Neutral V_Na (4-fold site) in sodium sulfate in Cmcm (28-atom simulation cell) was studied in DFT-r2SCAN, where its net spin moment of the cell equals 1 μB and its largest spin moment on one atom equals 0.086 μB. A neutral O vacancy (3-fold site) in Ba2CoO4 in Pnma (28-atom cell) was studied in DFT-PBEsol (remark: not the ground state), where its net spin moment of the cell equals 18 μB and its largest spin moment on one atom equals 2.695 μB.